Calculated properties

crystal	system	theory	remark	result
layer of (001)-oriented m-HfO2 with an amorphous SiO2 underlayer	O atom (bonded to 2 Si at 1.69 to 1.70 Å and 1 Hf at 2.33 Å; 0.6 Å into the amorphous SiO2 from the interface) in a stack	PBEsol ΔSCF on HSE06 geometries	atoms' shifts narrowly missed their lab check; one small model of the interface; includes this model's interface dipole	ΔBE of O 1s (reference: mean line inside monoclinic HfO2) 2.00 eV; initial-state part of the O 1s shift (relative to the mean line inside the monoclinic HfO2) 1.03 eV; final-state (screening) part of the O 1s shift (relative to the mean line inside the monoclinic HfO2) 0.97 eV
amorphous InGaZnO4 of low density (4.75 g/cm³)	O atom (neighbours Ga at 1.82 Å (which has 4 O), In at 2.08 Å (5 O), In at 2.18 Å (5 O)), defect-free, quenched sample 1	HSE06 ΔSCF on r²SCAN geometries	not checked against measurements; a learned potential made the glass	O 1s XPS binding energy shift vs. the mean over O atoms in the defect-free film 0.20 eV